- PrBi2O4Br in P4/mmm, at 600 K: r2SCAN meta-GGA lattice thermal conductivity κ_L of an individual 100 nm crystallite along the a axis 3.2 W m⁻¹ K⁻¹, phonon thermal conductivity in the b direction inside one 100 nm grain 3.2 W m⁻¹ K⁻¹, single-grain lattice thermal conductivity κ_l (c axis, 100 nm grain) 0.52 W m⁻¹ K⁻¹
- trigonal BiScWO6 in P-31c: r2SCAN meta-GGA (remark: has imaginary modes) electronic contribution to the dielectric constant 5.84, index of refraction (n) 2.42, refractive index anisotropy (Δn) 0.047, electronic zero-frequency reflectivity R(0) 0.172, electronic polarizability volume 17.6 Å³ per formula unit, highest LO frequency of the IR-active modes 717 1/cm
- tetragonal BaMnAsF in P4/nmm: r2SCAN meta-GGA (remark: without LO-TO splitting) highest optical phonon frequency at Γ 273 1/cm
- monoclinic CdBeTe2 in Cm: r2SCAN+rVV10 and r2SCAN (remark: signs depend on the cell's orientation) piezoelectric constant e31 -0.03 C m⁻², piezoelectric constant e32 -0.03 C m⁻², piezoelectric constant e33 0.00 C m⁻², piezoelectric constant e35 -0.04 C m⁻²